{"compound": "RuPt3", "space_group": "Pm-3m", "method": "DFT-r2SCAN", "calculated density [g/cc]": 19.16, "mean distance to the closest neighbouring atom [Å]": 2.760, "cell parameter a [Å]": 3.903, "Pt–neighbour distance averaged over the 12 closest atoms [Å]": 2.760, "Ru–neighbour distance averaged over the 12 closest atoms [Å]": 2.760}
{"compound": "monoclinic BiMg4PN6", "space_group": "Cm", "method": "DFT-r2SCAN", "calculated density [g/cc]": 4.619, "mean distance to the closest neighbouring atom [Å]": 1.884, "cell parameter a [Å]": 5.812, "unit-cell parameter b [Å]": 10.03, "unit cell dimension c [Å]": 5.198, "interaxial angle β in the conventional cell [deg]": 90.52}
{"compound": "Fe2P", "space_group": "I4/mcm", "method": "DFT-r2SCAN", "calculated density [g/cc]": 7.022, "mean distance to the closest neighbouring atom [Å]": 2.311, "cell parameter a [Å]": 5.298, "unit cell dimension c [Å]": 4.809, "⟨d_NN⟩ (P site, 10-fold coordination) [Å]": 2.330, "measured": "Fe2P (P-62m): density = 6.85 g/cm³"}
{"compound": "tetragonal Zn2BeS2Se", "space_group": "I-4m2", "method": "DFT-r2SCAN", "calculated density [g/cc]": 4.177, "mean distance to the closest neighbouring atom [Å]": 2.266, "cell parameter a [Å]": 3.740, "unit cell dimension c [Å]": 16.08, "⟨d_NN⟩ (Be site, 4-fold coordination) [Å]": 2.177}
{"compound": "rhombohedral V4C3", "space_group": "R-3m", "method": "DFT-r2SCAN", "calculated density [g/cc]": 5.854, "mean distance to the closest neighbouring atom [Å]": 2.028, "cell parameter a [Å]": 2.908, "unit cell dimension c [Å]": 27.85, "minimum pair distance r_min around V sites [Å]": 1.990, "measured": "a = 2.917, c = 27.83 Å (laitakarite type)"}
{"compound": "Ru4NiAu", "space_group": "P4/mmm", "method": "DFT-r2SCAN", "calculated density [g/cc]": 13.22, "mean distance to the closest neighbouring atom [Å]": 2.597, "cell parameter a [Å]": 2.713, "unit cell dimension c [Å]": 11.26, "⟨d_NN⟩ (Ru site, 12-fold coordination) [Å]": 2.675}
{"compound": "cubic InNi4Nd", "space_group": "F-43m", "method": "DFT-PBEsol", "calculated density [g/cc]": 9.595, "mean distance to the closest neighbouring atom [Å]": 2.599, "cell parameter a [Å]": 6.992, "⟨d_NN⟩ (Nd site, 16-fold coordination) [Å]": 2.933, "measured": "a = 7.118 Å (MgCu4Sn type)"}
{"compound": "ceria (CeO2)", "space_group": "Fm-3m", "system": "-4.5% biaxial strain in the (110) plane", "method": "DFT-r2SCAN", "calculated density [g/cc]": 7.416, "mean distance to the closest neighbouring atom [Å]": 2.261, "shortest O nearest-neighbour distance [Å]": 2.261, "d_max from O to its first coordination shell [Å]": 2.391, "lattice strain Δd/d_0 of the (110) planes [%]": 5.142, "measured": "unstrained CeO2 (cubic, Fm-3m): density = 7.13 g/cm³ (polycrystal, 294 K)"}
{"compound": "orthorhombic ordered Hf0.25Ti0.75N", "space_group": "Pmm2", "method": "DFT-r2SCAN", "calculated density [g/cc]": 7.807, "mean distance to the closest neighbouring atom [Å]": 2.140, "cell parameter a [Å]": 2.992, "unit-cell parameter b [Å]": 5.198, "unit cell dimension c [Å]": 5.172, "⟨d_NN⟩ (Ti site, 6-fold coordination) [Å]": 2.149}
{"compound": "rhombohedral AgCuBa2", "space_group": "R3m", "method": "DFT-r2SCAN", "calculated density [g/cc]": 4.749, "mean distance to the closest neighbouring atom [Å]": 3.042, "cell parameter a [Å]": 4.637, "unit cell dimension c [Å]": 25.12, "⟨d_NN⟩ (Ag site, 3-fold coordination) [Å]": 2.677}
{"compound": "cubic Zr3MgN", "space_group": "Pm-3m", "method": "DFT-r2SCAN", "calculated density [g/cc]": 5.615, "mean distance to the closest neighbouring atom [Å]": 2.446, "cell parameter a [Å]": 4.519, "⟨d_NN⟩ (Zr site, 2-fold coordination) [Å]": 2.259}
{"compound": "cubic Sn2Ca6NF", "space_group": "Fm-3m", "method": "DFT-HSE06", "calculated density [g/cc]": 3.592, "mean distance to the closest neighbouring atom [Å]": 2.600, "cell parameter a [Å]": 9.812, "Sn–neighbour distance averaged over the 12 closest atoms [Å]": 3.470}